Computed values

At the DFT (LDA) level, CdRhPdZn (F-43m) shows a N(E) within ~0.2 eV of EF of 0.223 states/eV per atom, an avg. Fermi velocity vF of 7.903 10⁵ m/s, a Hill-averaged shear modulus GH of 59.95 GPa, a Hill Young's modulus EH of 162.2 GPa, a stiffness matrix element C11 of 232.7 GPa and a stiffness matrix element C12 of 159.8 GPa. At the r²SCAN+rVV10 level, Ti2Hf2Se5S3 (P1) (remark: doubtful: the gap is so narrow that the bands may be inverted) shows a hole conductivity effective mass (directional harmonic mean) of 0.234 m0.